First-principles data

According to DFT (LDA), RhNiCu [I4mm] (+2% biaxial strain in the (001) plane) has a net magnetization of 0.29 μB/atom.
According to DFT-PBE, GeSiO4 [P-3m1] (at 6 GPa) has an electron effective mass m* of 0.51 m0.
At the PBEsol+U level, tetragonal Hf2ZrTiO8 [P-42m, no. 111] shows a calculated bandgap of 3.58 eV.
At the MEAM (force field) level, rhombohedral PdNi [R-3m, no. 166] (-0.5% strain applied along the [11-20] axis) shows a strain-induced change in total energy of 0.187 meV/atom and a uniaxial stress (tension positive) of -0.922 GPa.
At the DFT-PBE level, tetragonal TiNbCo6 [P4/mmm, no. 123] (-2% strain applied along the [001] axis) shows a DOS within ~0.2 eV of EF of 1.085 states/eV per atom.
At the DFT-r2SCAN level, tetragonal RuIn3 [P4_2/mnm, no. 136] ((001)-plane biaxial strain: +3.6%, cell clamped out of plane) shows a calculated direct band gap of 0.773 eV.
At the DFT-r2SCAN level, Sr2NiTeO6 [I4/m] (+1% uniaxial strain along [001], other dimensions held) (remark: not the ground state) shows a net magnetization of 0.20 μB/atom.
At the DFT-PBE level, trigonal ScGaN2 [P3m1, no. 156] shows a calculated bandgap of 2.05 eV.
According to DFT-PBE, wurtzite ZnSe [P63mc] (+2% biaxial strain in the (0001) plane) has a softest optical mode frequency at q = 0 (negative if unstable) of 49.33 1/cm.
According to RPBE, tetragonal CdZnS2 [P-4m2, no. 115] (+0.5% equibiaxial strain in (110)) has a strain-induced change in total energy of 0.282 meV/atom and an average in-plane stress (σxx + σyy)/2 (tensile > 0) of 0.358 GPa.
According to GLLB-SC, trigonal W2Mo2Se5Te3 [P3m1, no. 156] has a harmonic mean of the directional hole effective masses of 1.204 m0.
At the DFT-PBE level, a sheet of GeSSe (isotropic in-plane strain of -1.6%) shows a strain-induced change in total energy of 6.262 meV/atom and a mean in-plane stress (σxx + σyy)/2 (negative in compression) of -1.601 N/m.
According to PW91, orthorhombic Mn2CoNi [Pmmm, no. 47] (remark: not the ground state; doubtful) has an average electron speed at the Fermi level of 2.444 10⁵ m/s.
According to AM05, Sr2ZrRuO6 [I4/m] (+3.6% uniaxial strain along [100]) has a calculated bandgap of 0.00 eV.
According to SCAN, Pt4Zn3Sn3 [P2/m] (remark: doubtful: it includes the strain energy of another functional's geometry) has an E_f of -0.48 eV/atom.
According to DFT-PBE, monoclinic Cs2AuCuO2 [C2/m, no. 12] has a harmonic mean of the directional hole effective masses of 0.714 m0.
At the PBE0@PBE level, a sheet of GeBi2Te4 (uniaxial strain εxx = +1%, x ∥ shortest lattice vector) shows a calculated bandgap of 1.28 eV.
According to PET-OMat-S (machine-learned potential), rhombohedral VCr3Si4 [R3, no. 146] (+1.6% equibiaxial strain in (0001)) has a V/N of 12.7 Å3/atom.
At the DFT (LDA) level, trigonal SnSi3 [P3m1, no. 156] (-0.8% strain applied along the [11-20] axis) shows a strain-induced change in total energy of 0.495 meV/atom and a uniaxial stress (tension positive) of -0.947 GPa.
At the DFT-PBE level, B31 NiSi (+1.2% strain applied along the [001] axis) shows a softest optical mode frequency at q = 0 (negative if unstable) of 148.6 1/cm.
According to DFT-PBE, monoclinic Ni2Cu3Al [Pm, no. 6] ((001)-plane biaxial strain: +2.4%, cell clamped out of plane) has a calculated bandgap of 0.00 eV.
At the DFT-PBE level, cubic NaLiSe [F-43m, no. 216] (-0.75% equibiaxial strain in (001)) shows a calculated bandgap of 2.54 eV.
According to PBEsol+D3(BJ), cubic LaHg [Pm-3m, no. 221] (with the lattice vectors of LaZn) has a DOS within ~0.2 eV of EF of 1.077 states/eV per atom and an average electron speed at the Fermi level of 4.870 10⁵ m/s.
At the GW (G₀W₀@LDA) level, tetragonal Mg2SSe [P-4m2, no. 115] (+1% equibiaxial strain in (001)) shows a calculated direct band gap of 4.097 eV.
At the DFT-PBE level, monoclinic Ba2SrTi3O9 [Cm, no. 8] ((001)-plane biaxial strain: +1%, cell clamped out of plane) (remark: doubtful) shows a harmonic mean of the directional hole effective masses of 1.544 m0.
According to HSE06@PBE, trigonal GaAlSb2 [P3m1, no. 156] (+1.5% strain applied along the [1-100] axis) has a calculated direct band gap of 0.682 eV.
According to MACE-MPA-0+D3(BJ) (machine-learned potential), trigonal K3TaSb2O9 [P-3m1, no. 164] has a V/N of 12.8 Å3/atom.
At the DFT-PBEsol level, orthorhombic ZnGeN2 ((001)-plane biaxial strain: +4.5%, cell clamped out of plane) shows a ⟨dNN⟩ of 1.952 angstrom, a minimum distance from Ge to its nearest neighbors of 1.904 angstrom and a longest Ge bond length in the first coordination shell of 1.931 angstrom.
At the DFT-PBEsol level, Ga2Al2SiO8 [Cm] (+1.5% biaxial strain in the (001) plane) shows a calculated bandgap of 3.15 eV.
At the DFT-PBEsol level, CrSi2-type TaGe2 (+3% strain applied along the [0001] axis) shows a lattice parameter a of 4.917 angstrom, a unit-cell parameter c of 6.941 angstrom, a density of 11.18 g/cm^3, a ⟨dNN⟩ of 2.709 angstrom, a minimum distance from Ta to its nearest neighbors of 2.719 angstrom and a longest Ta bond length in the first coordination shell of 2.857 angstrom. In the lab, unstrained TaGe2 (CrSi2 type, P6222) shows a density of 11.392 g/cm³ (X-ray density). In the lab, unstrained TaGe2 (hexagonal, P6222) shows a = 4.95, c = 6.74 Å.
At the PET-OMat-S (machine-learned potential) level, Ce2GaSb4As [Cmmm] shows a vt (polycrystal) of 1.541 km s⁻¹ and a Debye temperature derived from elastic moduli of 176.6 K.
According to DFT-r2SCAN, monoclinic Ti3CrCN3 [Cm, no. 8] (-2% strain applied along the [001] axis) has a lattice parameter a of 9.943 angstrom, a b of 3.015 angstrom, a unit-cell parameter c of 5.065 angstrom, a density of 5.540 g/cm^3, a ⟨dNN⟩ of 2.066 angstrom and a minimum distance from Ti to its nearest neighbors of 2.046 angstrom.